Calculated properties

With HSE06, we obtain for a B–vacancy defect pair (B_C–V_C) in 4H-carborundum (4H polytype, charge 0, spin 1/2, on the quasi-cubic site of C and the quasi-cubic site of C, about C1 symmetry, nucleus: C with 4 Si at 1.85 to 1.89 Å, 1.85 Å from the atom with the most spin) an A(¹³C) principal value (smallest in magnitude) of 22.1 MHz, a middle principal component of the carbon-13 HFC tensor (ordered by magnitude) of 22.2 MHz, a largest-magnitude principal value of the ¹³C hyperfine tensor of 32.9 MHz and a core-polarization contribution to the ¹³C isotropic hyperfine coupling constant of -3.15 MHz.

With HSE06, we obtain for As on C's site next to a vacancy of C in C in Fd-3m (charge 0, spin 1/2, about C2h symmetry, nucleus: C with 4 C at 1.54 to 1.56 Å, 2.47 Å from the atom with the most spin, mean of 4 alike) an A(¹³C) principal value (smallest in magnitude) of 4.72 MHz, a middle principal component of the carbon-13 HFC tensor (ordered by magnitude) of 4.84 MHz, a largest-magnitude principal value of the ¹³C hyperfine tensor of 10.2 MHz and a core-polarization contribution to the ¹³C isotropic hyperfine coupling constant of -1.84 MHz.